Computed values

crystal	symmetry	case	functional	remark	principal ³³S hyperfine value (smallest in size) [MHz]	principal ³³S hyperfine value (middle in size) [MHz]	principal ³³S hyperfine value (largest in size) [MHz]
diamond cubic silicon	Fd3̄m	complex formed by a C interstitial defect and substitutional S, charge +1, spin 1/2, about Cs symmetry, nucleus: S with 1 C at 1.74 Å and 2 Si at 2.26 Å, part of the defect, 1.74 Å from the atom with the most spin	HSE	the isotropic part lacks core polarization	-6.40	-7.48	-10.2